Calculated properties

Formula; Space group; System; Functional; Remark; Result
CdF2(111); -; reaction CdBr* + F* + HBr(g) → CdBr2* + HF(g) at a top Cd atom (originally bonded to 7 F), 1.50 nm² cell; r2SCAN+rVV10; not checked against measurements; reaction energy of the ligand uptake step -0.95 eV
CH3CH(CH3)OH* → CH3C(CH3)OH* + H* on Cp-precovered Mo(110) (2.3 Cp/nm²); -; 1.75 nm² cell; optB88-vdW//rev-vdW-DF2; "the same calculation in rev-vdW-DF2 missed its lab check on clean surfaces' barriers; any barrier to entering the layer is left out"; transition-state energy relative to the gas-phase reactant 0.10 eV
non-crystalline In–Ga–Zn oxide with [In]:[Ga]:[Zn] = 2:3:1; -; "In atom (bonded to 5 O; to 6 O without the defect; 2.36 Å from the defect) at an O vacancy (charge +2; the missing O was bonded to 4 In; nearest metals In at 2.0 Å, In at 2.3 Å, In at 2.3 Å, In at 2.4 Å and Ga at 3.8 Å)"; r²SCAN; "such values missed their lab check, which had only other elements; a learned potential made the glass; includes a lasting rearrangement of the glass"; "indium-115 quadrupolar coupling C_Q -188 MHz; electric field gradient asymmetry parameter 0.65"
bare Co(0001); -; reaction Mo(CO)6 → Mo(CO)5* + CO* (dissociative adsorption), 0.84 nm² cell; rev-vdW-DF2//r2SCAN+rVV10; "not checked against measurements; the product has a lower form"; energy change on going from the separated reactants to the product -2.65 eV
ordered GeSe0.75S0.25; P-1; strontium substitutional on germanium, an ordered alloy, on the 2i site with 1 S + 2 Se neighbours at a mean 2.53 Å; HSE06; -; "d_min(Sr–S), q = 0 2.97 Å; magnitude of the Sr displacement from its lattice site for defect charge 0 0.54 Å"
bare Cu(111) facet; -; "reaction SiH3* → SiH2* + H* (further dissociation; following SiH4 → SiH3* + H*; the grafted Si is bonded to three Cu of the surface), 0.88 nm² cell"; transition-state theory on RPBE//r2SCAN+rVV10; not checked against measurements; "common logarithm of the reaction rate constant over the barrier (s⁻¹) at T = 100 °C 6.7; common logarithm of the reaction rate constant over the barrier (s⁻¹) at T = 200 °C 7.9; common logarithm of the reaction rate constant over the barrier (s⁻¹) at T = 300 °C 8.7; common logarithm of the reaction rate constant over the barrier (s⁻¹) at T = 400 °C 9.3"
interstitial O in amorphous In-Ga-Zn oxide (In:Ga:Zn = 10:1:1); -; -; HSE06 (relaxed in HSE06); "a learned potential made the glass; not checked against measurements; it may sooner change its charge at most sites; a lower hop is often missed"; standard deviation over sites of the lowest single-hop barrier (charge 0, the O-O bond passes to another pair of O) 0.34 eV
cobalt disilicide; Fm-3m; substrate-free layer, 1.24 nm thick, parallel to the (100) plane, 9 atomic layers, both faces Si-terminated, with 7.1 O atoms/nm² adsorbed in an ordered layer on the top face, 300 K, current along [011]; r²SCAN; "not checked against measurements; magnetic here, unlike the bulk, perhaps spuriously"; "Sharvin conductance per width G_Sh/W at a Fermi-level offset of -0.2 eV 9.77 G₀/nm; Sharvin conductance per width G_Sh/W at a Fermi-level offset of -0.1 eV 9.54 G₀/nm; Sharvin conductance per width G_Sh/W at a Fermi-level offset of +0.1 eV 8.43 G₀/nm; Sharvin conductance per width G_Sh/W at a Fermi-level offset of +0.2 eV 8.02 G₀/nm"
rutile titanium dioxide; -; gallium-aluminum pair (Ga_{Ti}–Al_{Ti}), charge -1, spin 1/2, about C1 symmetry; DD-PBE0 on HSE06 geometries; this charge is never the stable one; "total aluminum spin population -0.01 electrons; total gallium spin population -0.01 electrons; total oxygen spin population 1.05 electrons; total titanium spin population -0.04 electrons"
[Hf(C3H2O4)(OH)(H2O)5]⁺ dissolved in water; -; "square antiprismatic, singlet, ligand bound by 2 carboxyl O; ligand, in any protonation state: malonate"; B3LYP-D4/C-PCM with no outer waters; -; "minimum Hf–O_carboxyl bond distance 2.155 Å; maximum Hf–O(carboxyl) bond distance 2.160 Å; Hf–OH bond length 2.025 Å; distance from Hf to the nearest coordinated water oxygen 2.255 Å; largest Hf–O_w bond distance 2.336 Å"
surface reaction IrF6(ads) + Si(ads) → IrF5(ads) + SiF(ads) on Ir(211) bearing 3.7 preadsorbed Si per nm²; -; 1.09 nm² cell; harmonic transition-state theory on RPBE//rev-vdW-DF2; "it may split as it lands; only an estimate, as no saddle converged; may be too fast, as any rise to the separated fragments isn't counted"; "log10(k_f/s⁻¹) at 200 °C, per site at unit coverages 7.3; log10(k_f/s⁻¹) at 300 °C, per site at unit coverages 8.2; log10(k_f/s⁻¹) at 400 °C, per site at unit coverages 8.8"
zincblende gallium arsenide; -; hydrogen-selenium pair (H_{i}–Se_{As}), charge +1, spin 1/2, about C3v symmetry; DD-PBE0 on HSE06 geometries; this charge is never the stable one; "total arsenic spin population 0.21 electrons; total gallium spin population 0.23 electrons; total hydrogen spin population 0.21 electrons; total selenium spin population 0.35 electrons"
ordered Hf0.5Zr0.5O2; P-1; platinum substitutional on hafnium, an ordered alloy; DD-RSH-CAM; -; lowest charge state that is stable -4 e
gas-phase dissociation CoCp(vtms)⁺ → CoCp + SiMe3(vinyl)⁺; -; vtms: vinyltrimethylsilane; ωB97M-V//ωB97X-D3(BJ); "not checked against measurements; a ground state's spin is unsure"; fragmentation energy at 0 K 4.50 eV
non-crystalline In–Ga–Zn oxide with [In]:[Ga]:[Zn] = 1:3:6; -; "O atom (bonded to 1 Ga and 3 Zn; 2.80 Å from the defect) at an O vacancy holding one H (charge -1; as H on metal; the missing O was bonded to 1 Ga and 2 Zn; nearest metals Ga at 1.8 Å, Zn at 1.9 Å, Zn at 2.5 Å, Ga at 2.9 Å and Zn at 3.4 Å)"; r²SCAN; "such values missed their lab check; a learned potential made the glass; it may ionize in a larger cell; metals trap two of the electrons, and in HSE06 such forms are almost never as stable as charge +1"; "¹⁷O NMR quadrupolar coupling parameter C_Q 2.69 MHz; electric field gradient asymmetry parameter 0.86"
reaction Al(N(CH3)2)2(acac)* → Al(N(CH3)2)2* + acac* on Al/Cu-terminated η2-CuAl(001) (axes b < c < a); -; acac: acetylacetonate; harmonic transition-state theory on RPBE//rev-vdW-DF2; no saddle, and the path may rise further; "base-10 logarithm of the forward reaction rate constant in s⁻¹ at 200 °C 2.4; base-10 logarithm of the forward reaction rate constant in s⁻¹ at 300 °C 4.4; base-10 logarithm of the forward reaction rate constant in s⁻¹ at 400 °C 5.8; log10 of the backward rate constant in site⁻¹ s⁻¹ at 300 °C and unit coverages 0.8; reactive sticking coefficient at 300 °C (log10) -11.5"
the reaction 5 Mo(CO)6(g) + Si3H8(g) → Mo5Si3(s) + 30 CO(g) + 4 H2(g); -; -; rev-vdW-DF2; this method missed its lab check, putting depositions too far uphill; "ΔE_rxn (electronic) 21.58 eV; Δ_rG at 200 °C, p_i = 1 bar for every gas 1.36 eV; Δ_rG at 300 °C, p_i = 1 bar for every gas -2.48 eV; Δ_rG at 400 °C, p_i = 1 bar for every gas -6.26 eV"
wurtzite aluminum nitride; P6_3mc; hydrogen-carbon pair (H_{i}–C_{N}), charge +4, C1 symmetry, local vibrational mode: the 3rd highest of 4, a bend or wag of H across its bond to C; RPBE at r2SCAN's lattice; the structure may be metastable in r2SCAN; harmonic wavenumber 1122 cm^-1
non-crystalline In–Ga–Zn oxide with [In]:[Ga]:[Zn] = 1:1:2; -; metal with a share of the trapped electrons at an O vacancy (charge 0); LAK on r2SCAN geometries; "such values missed their lab check; a learned potential made the glass; some sites include a lasting rearrangement of the glass"; "⁷¹Ga nuclear quadrupole coupling constant C_Q (mean absolute value, 22 sites with Ga in that position) 19.5 MHz; smallest magnitude of the ⁷¹Ga quadrupole coupling constant C_Q over 22 sites where the metal is Ga 7.6 MHz; maximum absolute ⁷¹Ga quadrupolar coupling constant C_Q among 22 sites where that atom is Ga 54.3 MHz; 1σ scatter in the magnitude of C_Q(⁷¹Ga) over 22 sites occupied by Ga 9.8 MHz"
free-standing α-PbO2-type (Pbcn) SnO2(001) slab with 3 cation layers; -; indexed on a 4.7 × 5.7 × 5.2 Å cell, bare; r2SCAN+rVV10; "not checked against measurements; the k-mesh can miss a band edge"; "average ionization potential of the two surfaces 7.52 eV; electron affinity referenced to the mean vacuum level of the two surfaces 6.34 eV; theoretical energy band gap (counting any surface states) 1.18 eV"
hydroxylated (010) surface of β-Ga2O3 with terminal and bridging OH densities of 5.8 and 5.8 nm⁻², respectively; -; "reaction O-Ga(NMe2)2* + H2O → O-Ga(NMe2)(OH)* + HNMe2 (co-reactant's ligand exchange; following O-H* + Ga(NMe2)3 → O-Ga(NMe2)2* + HNMe2; the grafted Ga is bonded to one O and one OH of the surface), 1.37 nm² cell"; ωB97M-V//r2SCAN+rVV10; "not checked against measurements; other bonds change too"; "reaction energy after desorption of the gaseous product, relative to the separated reactants -0.06 eV; E_des of the gaseous product 0.76 eV"
an SnS-type monolayer of GeSe; -; at -1% biaxial strain, in a form that is relaxed from a start with the two planes slid opposite ways, and the metals close together between the chalcogens, on the polar form's lattice; r²SCAN; "not checked against measurements; the gap closes away from the polar form, so it's sensitive to the k-mesh"; energy measured from that of the polar phase -42.98 meV per 4-atom cell
diamond cubic Si; Fd-3m; Be on Si's site, charge -1, spin 1/2, about Cs symmetry; DD-PBE0 on HSE06 geometries; probably depends on the cell's size; "total beryllium spin population 0.09 electrons; total silicon spin population 0.91 electrons"
non-crystalline In–Ga–Zn oxide with [In]:[Ga]:[Zn] = 2:1:3; -; "O atom (bonded to 2 In and 1 Zn; 2.75 Å from the defect) at interstitial H (charge -1; as H on metal; nearest metals In at 1.9 Å, In at 2.5 Å, In at 2.5 Å, Zn at 2.5 Å and Ga at 2.7 Å)"; r²SCAN; "not checked against measurements; a learned potential made the glass; usually not the lowest form at this charge; without the cell's charged background, about 0.2 eV higher per unit of positive charge; with the core hole its sign may differ"; "O 1s BE shift (initial state only) vs. mean O BE of the defect-free film -0.57 eV; initial-state contribution to the O 1s binding energy shift, referenced to the same atom with no defect present -0.06 eV"